First-principles data

* trigonal W2MoO9 [P-3m1]: r2SCAN+rVV10 calculated energy band gap 0.62 eV
* tetragonal NaZnAs [P4/nmm], +1.5% biaxial strain in the (001) plane: DFT (PBE) calculated energy band gap 0.36 eV
* monoclinic LiPSe2 [Cm]: r2SCAN meta-GGA calculated energy band gap 0.37 eV
* hexagonal InGaO3 [P63/mmc]: HSE06@PBE calculated energy band gap 3.13 eV; vs experimental value: InGaO3 (β-Ga2O3 type, C2/m): band gap 3.3 eV (approximate)
* hexagonal CaZnAsF [P-6m2], at 6 GPa: PBE0@PBE calculated energy band gap 2.30 eV
* CsRbCl2 [P-3m1], +1% biaxial strain in the (0001) plane: PBE0 calculated energy band gap 6.96 eV
* trigonal MgAl2CGe [P3m1], +1.2% uniaxial strain along [0001]: DFT (PBE) calculated energy band gap 0.00 eV
* VW7N8 [P3m1]: PW91 calculated energy band gap 0.00 eV